* Fe$_{4}$PtZr (space group F$\bar{4}$3m): DFT (r2SCAN) E$_{form}$ -0.29 eV atom⁻¹
* VNi2Cu (space group P4/mmm): DFT (r2SCAN) E$_{form}$ -0.08 eV atom⁻¹
* Ca4Ag5Au2 (space group P2/m): DFT (r2SCAN) E$_{form}$ -0.41 eV atom⁻¹
* TaFeCo2 (space group P4/mmm): DFT (r2SCAN) E$_{form}$ -0.03 eV atom⁻¹
* Cd$_{2}$Cl$_{8}$Sn (space group I$\bar{4}$2m): r2SCAN+rVV10 E$_{form}$ -1.25 eV atom⁻¹
* HO$_{5}$PPd (space group P$\bar{1}$): DFT (r2SCAN) E$_{form}$ -1.37 eV atom⁻¹
* CuO$_{16}$W$_{4}$Zn$_{3}$ (space group P2): DFT (r2SCAN) E$_{form}$ -2.05 eV atom⁻¹
* CaCuO$_{7}$V$_{2}$ (space group P2/c): r2SCAN+U E$_{form}$ -2.35 eV atom⁻¹
* C17H10Br2F2N6 (space group P21/m): r2SCAN+rVV10 E$_{form}$ -0.02 eV atom⁻¹
* Zn2FeIrO6 (space group P21/c): r2SCAN+U E$_{form}$ -1.35 eV atom⁻¹
* Ru3Rh5 (space group Pmm2): DFT (r2SCAN) E$_{form}$ 0.01 eV atom⁻¹
* AuIn (space group Pnma): DFT (r2SCAN) E$_{form}$ -0.26 eV atom⁻¹ [experiment: AuIn (phase not stated): formation enthalpy = -10.8 kcal/mol (298.15 K)]
* CaRuIrP2 (space group P3221): DFT (r2SCAN) E$_{form}$ -0.98 eV atom⁻¹
* Cl$_{6}$LiPuSn (space group P$\bar{3}$1c): r2SCAN+rVV10 E$_{form}$ -1.93 eV atom⁻¹
* Ca$_{2}$GaNSr (space group P4/mmm): r2SCAN+rVV10 E$_{form}$ -0.67 eV atom⁻¹
* Li$_2$LaCeF$_8$ (space group I$\bar{4}$): r2SCAN+U E$_{form}$ -4.02 eV atom⁻¹